Simulation summary

According to PBE, PdPtGeSi (Pm) ((100) plane strained biaxially by -4.5%) has a lattice constant a of 6.039 Å, a lattice constant b of 3.475 Å, a lattice constant c of 5.875 Å, a density of 10.83 g/cm³, a mean distance to the nearest neighbour of 2.462 Å and a shortest distance from Si to its first shell of neighbours of 2.434 Å.

According to LDA, TaWCrAsP2 (Cm) has a mean distance from the Cr site to its 6 nearest neighbours of 2.383 Å.

At the PBE level, Ni2In5 (I4/mmm) (8 GPa) (remark: doubtful) shows a density of states within about 0.2 eV of the Fermi level of 0.422 states/eV per atom.

According to PBE, Cd2MnZnSe4 (Cm) has a density of 5.058 g/cm³, a mean distance to the nearest neighbour of 2.550 Å, a lattice constant a of 14.09 Å, a lattice constant b of 4.248 Å, a lattice constant c of 7.362 Å and a β of the conventional cell of 99.94 °.